Simulation summary

PBEsol+SOC predicts that FeLiO3 [R-3] has a largest atomic spin magnetic moment of 2.116 Bohr magnetons and a highest atom-resolved orbital moment m_L in absolute value of 0.002 Bohr magnetons.
DFT-HSE06 predicts that a (11-20)-oriented Rb4SeTe surface [R-3m] (8.7 Å thick) has a computed electronic band gap of 2.16 eV.